Simulation summary

Hf2SnS4Se2 (P-3m1); r2SCAN+D3(BJ); electron effective mass m* 0.50 m₀
rhombohedral Ca₂LaNbO₆ (R-3); WC; electron effective mass m* 0.98 m₀
orthorhombic Rb₃InP₂ (Ibam); HLE17; electron effective mass m* 0.25 m₀
orthorhombic LaGaSe₂ (Pmn2₁); HSE; electron effective mass m* 0.77 m₀
orthorhombic LuGeNO₂ (Imma); r²SCAN; electron effective mass m* 0.76 m₀
monoclinic Cu₂GaBTe₂Se₂ (C2); PBEsol+D3(BJ); electron effective mass m* 0.21 m₀
orthorhombic hafnium germanate (Cmmm); r²SCAN; electron effective mass m* 0.37 m₀
cubic LiYAuTl (F-43m); TASK (remark: doubtful: the gap is so narrow that the bands may be inverted); electron effective mass m* 0.46 m₀
Pb3MgS2Se2 (R3m); LDA (remark: doubtful: the gap is so narrow that the bands may be inverted); electron effective mass m* 0.24 m₀
trigonal ordered Cd₀.₂₅Zn₀.₇₅S₀.₇₅Te₀.₂₅ (P3m1); r²SCAN; electron effective mass m* 0.16 m₀
orthorhombic InAsS₃ (Cmc2₁); optB88-vdW; electron effective mass m* 0.29 m₀
Be2Si2P3Sb (C2); HSE; electron effective mass m* 0.28 m₀
MgZnCdSSe2 (Cc); vdW-DF2; electron effective mass m* 0.13 m₀
monoclinic ordered YAl₀.₅In₀.₅O₃ (P2₁/c); GGA-PBEsol; electron effective mass m* 0.44 m₀
monoclinic ordered Ga₂Se₀.₅S₁.₅Te (Cm); WC (remark: doubtful); electron effective mass m* 0.40 m₀
AlB2PAs2 (Imm2); GGA-PBEsol; electron effective mass m* 0.34 m₀
hexagonal ordered KZnAs₀.₅Sb₀.₅ (P-6m2); mBJ; electron effective mass m* 0.13 m₀
KSeO2Cl (P21/m); HSE; electron effective mass m* 0.55 m₀
trigonal CaSbAsO₆ (P312); GGA-PBEsol; electron effective mass m* 0.41 m₀
tetragonal K₂CsOBr (P4/mmm); r²SCAN; electron effective mass m* 0.39 m₀
orthorhombic CaSn₂Se₃ (Immm); LDA; electron effective mass m* 0.15 m₀
monoclinic Ru₄As₆BiP (Cm); GGA-PBEsol; electron effective mass m* 0.78 m₀
monoclinic Li₃GaP₂O₈ (C2/m); LDA; electron effective mass m* 0.64 m₀
cubic Na₂LiSb (F-43m); MVS; electron effective mass m* 0.30 m₀